Computed values

Y/InGaAs2 (001) interface | r2SCAN | interface energy -3.45 J/m²
YAs/In2AsP (001) interface | r2SCAN | interface energy 0.806 J/m²